Formula	Space group	Case	Functional	Remark	Result
Sr2PdPtGe6	Amm2	-	BEEF-vdW	-	density of states within about 0.2 eV of the Fermi level 0.379 states/eV per atom
TiCd$_2$	P4/nmm, No. 129	-	DFT (r2SCAN)	doubtful	density of states within about 0.2 eV of the Fermi level 0.599 states/eV per atom
In2Ga2P2SbAs	P2	-	DFT (r2SCAN)	-	lattice constant a 5.877 Å; lattice constant b 5.932 Å; lattice constant c 5.890 Å; density 5.077 g/cm³; mean distance to the nearest neighbour 2.492 Å; β of the conventional cell 90.26 °
CdI2-type VI2	P-3m1	-	evGW0@r²SCAN	doubtful: the step to a band edge, which was taken from another method's bands, may not hold here	calculated band gap 3.37 eV
ZrTiBSe	P-6m2	-	DFT (PBEsol)	-	volume 15.4 Å³/atom
BaNb$_2$O$_6$	C2/m, No. 12	-	DFT (PBEsol)	-	mean electron mass 1.03 m_e
Li$_2$AgAuS$_2$	C2/m, No. 12	-	DFT (r2SCAN)	-	static permittivity 9.3
ReIr$_5$	Cmmm, No. 65	-	DFT (PBEsol)	doubtful: it relaxed to a cell whose proportions differ from the given one's by over 8%	density of states within about 0.4 eV of the Fermi level 0.756 states/eV per atom; highest zone-centre vibration of the computed cell 206.8 cm⁻¹
MgSnN$_2$	Cm, No. 8	-	DFT (r2SCAN)	-	mean distance from the Sn site to its 4 nearest neighbours 2.081 Å
LaAu$_5$F$_8$	I$\bar{4}$m2, No. 119	-	DFT (r2SCAN)	doubtful	mean electron mass 1.28 m_e
MgRh2Si	P4/mmm	-	optPBE-vdW	-	energy of formation -0.70 eV/atom
Ti$_4$NbCo	P4/mmm, No. 123	+2.25% shear strain between [001] and [100]	hybrid DFT (HSE06)	-	calculated band gap 0.00 eV
Lu2ScSn3O6	C2/m	-	MACE-MPA-0 (machine-learned potential)	-	lowest optical phonon at the zone centre (negative if imaginary) 28.45 cm⁻¹
Mg$_2$SeTe	R3m, No. 160	-2.4% biaxial strain in the (0001) plane	HSE12	-	calculated band gap 2.79 eV
ZrPb$_2$	Cmcm, No. 63	-	hybrid DFT (HSE06)	-	volume 25.1 Å³/atom
LaNiON	Pmmm	-	DFT (PBEsol)	-	volume 12.7 Å³/atom